crystal	space group	case	theory	magnetization M [μ_B/atom]
CoCu2(311)	Fm-3m	film 6.6 angstroms in thickness	r2SCAN meta-GGA	0.6
CrSiTe3	-	sheet	DFT (PBE)	0.6
ZrCoNiSi2(100)	I-4m2	film 7.4 angstroms in thickness	DFT-LDA	0.0
chromium orthoniobate(110)	I4_1md	film 9.4 angstroms in thickness	DFT (PBE)	0.5
FeCoB(110)	Fmmm	film 3.5 angstroms in thickness	DFT (PBEsol)	1.1
CoPt2Ni	Pmmm	(110) surface, 8.7 Å film	DFT (PBE)	0.9
NiClI	R3m	sheet, 2 layers	optB88-vdW	0.7
Rh3Ni2	C2/m	-	DFT (PBE)	0.3